Calculated properties

Calculations on Au₆NbHf in C2/m with r²SCAN yield a states at Fermi level with spin-orbit coupling of 0.52 per eV per atom. Calculations on SnPdU in P6₃/mmc with r²SCAN yield a states at Fermi level with spin-orbit coupling of 0.51 per eV per atom. Calculations on InTa₄C₂S in P6̄m2 with r²SCAN yield a states at Fermi level with spin-orbit coupling of 0.33 per eV per atom. With r²SCAN, we obtain for Pd₂Ni₂Hf₃As₄ in Pm a states at Fermi level with spin-orbit coupling of 0.08 per eV per atom. With r²SCAN, we obtain for TlZn₄P₃ in R3̄m a states at Fermi level with spin-orbit coupling of 0.08 per eV per atom. Calculations on Ga₅Au in C2/m with r²SCAN yield a states at Fermi level with spin-orbit coupling of 0.31 per eV per atom. Calculations on Rb3K2US6 in C2/m with r²SCAN+rVV10 yield a states at Fermi level with spin-orbit coupling of 0.84 per eV per atom. With r²SCAN, we obtain for Rh₈Bi₈O₂₇ in R3m a states at Fermi level with spin-orbit coupling of 0.42 per eV per atom. Calculations on Ti₃Sb in Pm3̄m with r²SCAN yield a states at Fermi level with spin-orbit coupling of 1.06 per eV per atom. Calculations on AuFeSb₄ in P2₁/c with r²SCAN yield a states at Fermi level with spin-orbit coupling of 0.40 per eV per atom. Calculations on Pu₆PaO₁₂ in R3̄ with r²SCAN yield a states at Fermi level with spin-orbit coupling of 0.72 per eV per atom. Calculations on Al₂ZnPt₄Mg in R3̄m with r²SCAN yield a states at Fermi level with spin-orbit coupling of 0.38 per eV per atom and a cohesive energy with spin-orbit coupling of 4.72 eV/atom. With r²SCAN, we obtain for Sn₆Fe₄Mg in I4̄2m a states at Fermi level with spin-orbit coupling of 0.42 per eV per atom. With r²SCAN, we obtain for BaSrIn2Sn2 in P63/mmc a states at Fermi level with spin-orbit coupling of 0.11 per eV per atom. With r²SCAN, we obtain for Rh7Ir4Pt in P-1 a states at Fermi level with spin-orbit coupling of 1.09 per eV per atom and a cohesive energy with spin-orbit coupling of 5.66 eV/atom. Calculations on SnGa₂AuBa in Imm2 with r²SCAN yield a states at Fermi level with spin-orbit coupling of 0.34 per eV per atom. With r²SCAN+rVV10, we obtain for VMo2Te6 in C2/m a states at Fermi level with spin-orbit coupling of 0.37 per eV per atom. Calculations on AgTe in C2/m with r²SCAN+rVV10 yield a states at Fermi level with spin-orbit coupling of 0.38 per eV per atom. With r²SCAN+rVV10, we obtain for AuCuTe₂ in I4̄2d a states at Fermi level with spin-orbit coupling of 0.66 per eV per atom. Calculations on L11 CoPt in R-3m with r²SCAN yield a states at Fermi level with spin-orbit coupling of 0.89 per eV per atom and a cohesive energy with spin-orbit coupling of 4.93 eV/atom. Calculations on Al₈Ir₂Fe in Immm with r²SCAN yield a states at Fermi level with spin-orbit coupling of 0.18 per eV per atom and a cohesive energy with spin-orbit coupling of 4.75 eV/atom. Calculations on Ti6Sn2P in P-62m with r²SCAN yield a states at Fermi level with spin-orbit coupling of 0.66 per eV per atom. With r²SCAN, we obtain for PtNiSb in P2₁/m a states at Fermi level with spin-orbit coupling of 0.34 per eV per atom. Calculations on Sn₂Ga in R3̄m with r²SCAN yield a states at Fermi level with spin-orbit coupling of 0.43 per eV per atom. With r²SCAN, we obtain for Ni₆NbSb in Pmm2 a states at Fermi level with spin-orbit coupling of 0.68 per eV per atom. Calculations on AuHf₂N in Cmcm with r²SCAN yield a states at Fermi level with spin-orbit coupling of 0.27 per eV per atom. With r²SCAN, we obtain for Fe3Rh4Ir in Pmma a states at Fermi level with spin-orbit coupling of 0.75 per eV per atom and a cohesive energy with spin-orbit coupling of 5.26 eV/atom. Calculations on PdIrHf₂ in C2/m with r²SCAN yield a states at Fermi level with spin-orbit coupling of 0.64 per eV per atom. With r²SCAN, we obtain for WTa₃Ca₃N₈ in R3̄m a states at Fermi level with spin-orbit coupling of 0.39 per eV per atom and a cohesive energy with spin-orbit coupling of 6.21 eV/atom. With r²SCAN+rVV10, we obtain for BiRhSr in Pnma a states at Fermi level with spin-orbit coupling of 0.58 per eV per atom. Calculations on SnPd₂ in P6₃/mmc with r²SCAN yield a states at Fermi level with spin-orbit coupling of 0.42 per eV per atom. Calculations on MnHfAs in Pnma with r²SCAN yield a states at Fermi level with spin-orbit coupling of 0.55 per eV per atom.